HSE06 hybrid DFT predicts that tetragonal Ca4La2As3O2 in I4/mmm (remark: doubtful) has a density of states within about 0.4 eV of the Fermi level of 0.189 states/eV per atom. vdW-DF gives In substituting for Ga in YRhGa in Pnma (1 in 8) a density of states within about 0.4 eV of the Fermi level of 0.591 states/eV per atom. HISS predicts that a P(O) center (site 2 of 2) in orthorhombic SrZrO3 in Pnma (4.17% P-doped) (remark: doubtful) has a calculated widest gap near the Fermi level of 2.202 eV. DFT (PBEsol) predicts that a neutral Ag(S) center (next to 1 Ag, 2 Cr and 1 Ta) in rhombohedral Ag2Cr3TaS8 in R-3m (supercell size: 28 atoms) has a mean outward shift of the defect site's first shell of neighbours of 0.281 Å and a largest shift of a host atom of 0.531 Å. r2SCAN+D3(BJ) predicts that a Bi(Se) center (site 1 of 2) in ε-InSe in P-6m2 (1/16 substitution) (remark: doubtful) has a net spin moment of the cell of 0.333 μB and a largest spin moment on one atom of 0.033 μB. DFT (PBEsol) gives the (110) tetragonal V4Cr5 surface in I4/mmm (slab thickness = 6.1 Å) a density of states within about 0.2 eV of the Fermi level of 1.263 states/eV per atom. r2SCAN meta-GGA gives the (110) monoclinic Ba2Hf3O8 surface in C2/m (slab thickness = 17.1 Å) an ionization potential of 5.11 eV. PET-OMat-S (machine-learned potential) gives Ni substituting for Co in Zr5CoPb3 in P63/mcm (1 in 4) a substitution energy of -0.28 eV. DFT (PBEsol) gives tetragonal RuNi4Pd in P4/mmm a density of states within about 0.4 eV of the Fermi level of 1.645 states/eV per atom, a spin polarisation near the Fermi level of -21.57 %, a shear modulus (Hill average) of 104.4 GPa, a Young's modulus (Hill average) of 273.5 GPa, an elastic constant C11 of 395.5 GPa and an elastic constant C12 of 140.3 GPa. HSEsol predicts that rhombohedral Ti3VCN3 in R3m has a calculated band gap of 0.00 eV. HSE06 hybrid DFT predicts that the (10-10) surface of Zr6ZnSb2 in P-62m (19.8 Å film) has a density of states within about 0.2 eV of the Fermi level of 0.572 states/eV per atom. DFT (PBEsol) gives the (001) monoclinic MnPd10 surface in C2/m (slab thickness = 11.8 Å) a density of states within about 0.2 eV of the Fermi level of 1.696 states/eV per atom, a spin polarisation near the Fermi level of 8.59 % and a largest spin moment on one atom of 3.810 μB. MACE-MPA-0 (machine-learned potential) gives tetragonal YZrGe in I4/mmm an elastic constant C44 of 47.87 GPa and a Poisson's ratio (Hill average) of 0.244. DFT (PBEsol) predicts that the (100) surface of Tl5Br4I in C2/m (6.8 Å film) has an electron affinity of 3.27 eV. SevenNet-l3i5 (machine-learned potential) predicts that the (100) orthorhombic Cu2ZnAl2 surface in Pmmn (slab thickness = 4.1 Å) has a surface energy of 1.14 J/m². DFT (PBEsol) predicts that a Pt(Al) center in L21 MnFe2Al (25% Pt-doped) (remark: not the ground state) has a density of states within about 0.4 eV of the Fermi level of 1.344 states/eV per atom, a spin polarisation near the Fermi level of 47.53 %, a net spin moment of the cell of 9.957 μB and a largest spin moment on one atom of 2.311 μB.